Calculated properties

Crystal	Space group	Case	Method	Remark	Result
W	Pm-3n	solute Rh atoms	r2SCAN meta-GGA	this method missed its lab check	equilibrium activation energy of diffusion as an interstitial, from its most stable site 7.27 eV
Nb2N	P-31m	solute Ge atoms, rich limits set by the pure elements or spontaneous vacancies, ignoring other compounds	optB86b-vdW on r2SCAN geometries	not checked against measurements; a lower, disordered structure isn't counted; this route is in doubt	equilibrium activation energy of diffusion as an interstitial, from its most stable site (Nb-rich) 3.43 eV; equilibrium activation energy of diffusion as an interstitial, from its most stable site (N-rich) 4.55 eV